First-principles data

With RPBE ΔSCF on r²SCAN+rVV10 geometries, we obtain for a surface Ru atom (bonded to H and 9 Ru; 1.2 Å below the adsorbate-free surface's top heavy atom) beside adsorbed atomic H on O(2×2)/Ru(0001) surface with hcp-site O at 1/4 ML coverage (coverage 0.99 × 10¹⁴ cm⁻²) a Ru 3d5/2 core-electron binding energy (CEBE) from E_F on a scale anchored to one measured line of 279.53 eV and a Ru 3d5/2 BE shift from the substrate signal of -0.47 eV.